Computed values

Sr$_2$ZrRuO$_6$ in #87 by PBEsol (remark: doubtful: the cell and its end members may not have kept one structure) → E$_{mix}$ (ref. SrRuO$_3$ and SrZrO$_3$, both I4/mcm) -15.29 meV/atom